* Ca₃Fe₂O₅Cl₂ (I4/mmm, #139): r2SCAN+U+rVV10 Fe 3d PDOS per atom integrated over occupied states 5.7, barycentre of the filled part of the Fe 3d band referenced to the valence band edge Ev -5.49 eV, O 2p PDOS per atom integrated over occupied states 5.3, barycentre of the filled part of the O 2p band referenced to the valence band edge Ev -2.83 eV, Cl 3p PDOS per atom integrated over occupied states 5.7, barycentre of the filled part of the Cl 3p band referenced to the valence band edge Ev -3.20 eV
* YPt₆Ga₄ (P-6m2, #187): DFT-r2SCAN absorptive part of the interband relative permittivity at 3 eV 15, absorptive part of the interband relative permittivity at 5 eV 7.6
* Y₄Pd₁₅Sb (P4/mmm, #123): DFT-r2SCAN ⟨ε2^inter⟩ (800–2500 nm) 23
* Hf₂Rh₃Al₉ (C2/c, #15): DFT-r2SCAN N(EF) including spin-orbit coupling 0.11 per eV per atom, spin-orbit-corrected cohesive energy E_coh 5.09 eV per atom
* low-temperature GeS₂ (Fdd2, #43): r2SCAN+rVV10 slope of Eg versus pressure -6.2 meV/GPa, theoretical bandgap volume deformation potential αV 0.13 eV, theoretical dE_g^dir/d ln V 0.27 eV, bulk modulus 20.4 GPa [experiment: GeS2 (amorphous): bulk modulus = 13.5 GPa]
* MnFePd₃ (C2/m, #12): DFT-r2SCAN V/N 14 Å³ per atom
* PbBi₂Te₂Se₂ (R-3m, #166): r2SCAN+rVV10 Te 5s PDOS per atom integrated over occupied states 1.9, barycentre of the filled part of the Te 5s band referenced to the valence band edge Ev -10.73 eV, Te 5p PDOS per atom integrated over occupied states 4.3, barycentre of the filled part of the Te 5p band referenced to the valence band edge Ev -2.26 eV, Se 4p PDOS per atom integrated over occupied states 4.6, barycentre of the filled part of the Se 4p band referenced to the valence band edge Ev -2.51 eV
* HfSe₃ (Cmcm, #63): r2SCAN+rVV10 shifted to the HSE06 gap refractive index for 589 nm light polarised parallel to the a-axis 4.28, index of refraction along b at a wavelength of 589 nm 3.00, refractive index along the c axis at 589 nm 3.81
* Nb₂MoRu₅B₂ (P4/mbm, #127): DFT-r2SCAN absorptive part of the interband relative permittivity at 0.5 eV 4.7, absorptive part of the interband relative permittivity at 0.75 eV 6.1, absorptive part of the interband relative permittivity at 1 eV 17, absorptive part of the interband relative permittivity at 1.25 eV 27, absorptive part of the interband relative permittivity at 1.5 eV 31, absorptive part of the interband relative permittivity at 2 eV 33
* SrMgAl₂Ge₂ (P-3m1, #164): DFT-r2SCAN bare intraband plasma frequency ħω_p 5.76 eV, smallest eigenvalue of the unscreened plasma frequency tensor 2.51 eV, lowest plasmon frequency 13.49 eV, solar-weighted absorptance of an optically thick sample 37 %, daylight transmission at 10 nm thickness 18 %, hyperbolic window width 0.08 eV
* U₃Ni₄Si₄ (Immm, #71): DFT-r2SCAN mean U Bader volume 20.3 Å3, mean Ni Bader volume 14.5 Å3, mean Si Bader volume 15.9 Å3
* K₂AcNpO₆ (P2₁/c, #14): DFT-r2SCAN splitting between the lowest and second-lowest conduction bands 0.00 eV, hole effective mass mh* 1.7 m_0, mh* (DOS) 2.3 m_0, valence band effective density of states Nv at room temperature 8.8e+19 cm⁻³, valence-band separation Ev1 − Ev2 0.00 eV
* Ti₂GaGe (P2₁/m, #11): DFT-r2SCAN average net Bader charge per Ti atom 1.26 e, average net Bader charge per Ga atom -1.06 e, average net Bader charge per Ge atom -1.46 e
* Ba3BiAs (P21/c): r2SCAN+rVV10 Pugh ratio (K/G) 2.09, longitudinal sound velocity vL 2.73 km/s, transverse elastic wave velocity vt 1.47 km/s, vm 1.64 km/s, θD 141 K, κ_min 0.26 W m⁻¹ K⁻¹
* Ba2SrTi2O7 (I4/mmm): DFT-r2SCAN effective mass of holes in the a–b plane 3.6 m_0, effective hole mass along the crystallographic c axis 13 m_0
* SrUCl₆ (R-3, #148): r2SCAN+U shifted to the HSE06 gap no(589 nm) 1.74, refractive index along the c axis at 589 nm 1.75